First-principles data

DFT (r2SCAN) gives HfAl3Si (Pmmm) a net magnetic moment μ of 0.00 μ_B/atom. r2SCAN+rVV10 gives RhAs₄ (I222, no. 23) a net magnetic moment μ of 0.00 μ_B/atom.